Formula & Symmetry & Case & Functional & Remark & Result \\
\hline
amorphous Ga2O3 (a-Ga2O3) & - & O atom (bonded to 3 Ga; 2.56 Å from the defect) at an O vacancy (charge 0; the missing O was bonded to 3 Ga; nearest metals Ga at 1.7 Å, Ga at 1.7 Å, Ga at 2.1 Å, Ga at 3.1 Å and Ga at 3.2 Å) & DFT-r2SCAN & such values missed their lab check; a learned potential made the glass & ¹⁷O C_Q 5.43 MHz; η (EFG) 0.83 \\
rutile TiO2 & P42/mnm & Os on Ti's site, charge -1, spin 1/2, about C2h symmetry & DFT-HSE06 & - & summed spin population Σρ(O) 0.20 electrons; summed spin population Σρ(Os) 0.78 electrons; summed spin population Σρ(Ti) 0.02 electrons \\